Calculated properties

Task: estimate the r2SCAN+SOC result for Mg4ZnCu3 (space group P4/mmm).
Answer: calculated energy gap 0.00 eV